## MgO:Be (rock salt, 2 Be_Mg in 16 f.u.), one quasi-random cell, (001) film clamped to the lattice of VN, space group P1, pseudocubic axes a ≤ b
r2SCAN+rVV10 results
remark: this method missed its lab check; r2SCAN+rVV10 missed a lab check of how strain shifts anatase's soft mode
soft TO mode frequency for E ∥ b: 407 1/cm
a-axis soft-mode contribution normalized to the a-axis ionic dielectric constant: 0.15
proportion of the ionic dielectric response along b arising from the soft phonon: 0.25
Δε_soft/ε_ion along c: 0.16